First-principles data

Rh2AlGa (space group R-3m, no. 166), superlattice, 2/2 stacking by PBEsol → formation enthalpy -0.90 eV atom⁻¹
CoIrNiPtCu6 (space group P1), 2 + 2 superlattice by PBEsol → formation enthalpy 0.01 eV atom⁻¹
Ba2Ag2BiSb (space group P-6m2, no. 187), superlattice, 1/1 stacking by PBEsol → formation enthalpy -0.73 eV atom⁻¹
Zn2C (space group Fm-3m) by r2SCAN → formation enthalpy 0.60 eV atom⁻¹
Cu3FeSe2S2 (space group Cmm2, no. 35), superlattice, 1/1 stacking by HSE06 → formation enthalpy -0.30 eV atom⁻¹
HfZrAl3 (space group C2, no. 5), superlattice, 4/4 stacking by BEEF-vdW → formation enthalpy -0.48 eV atom⁻¹
Rb2Pt3S4 (space group Fmmm, no. 69) by PBEsol → formation enthalpy -0.74 eV atom⁻¹
TaNbWAl (space group P4/mmm, no. 123), superlattice, 2/2 stacking by r2SCAN → formation enthalpy -0.15 eV atom⁻¹